DFT results

r²SCAN+D3(BJ) run on K2S3 (Cmc21) finished: static relative permittivity = 7